Calculated properties

When the (010) surface of LaTaN2O (Pmc21) (11.3 Å film) is calculated with GGA-PBEsol, the electron affinity is 3.7 eV.

When a neutral vacancy on the antimony sublattice (site 2 of 2) in ordered AlP₀.₁₂₅As₀.₆₂₅Sb₀.₂₅ (No. 6) (simulation box of 64 atoms) is calculated with DD-RSH-CAM, the calculated largest gap near E_F is 0.867 eV, the calculated HOMO-LUMO gap is 0.867 eV, the total magnetic moment per cell is 1 μ_B and the largest single-site spin moment (m_max) is 0.137 μ_B.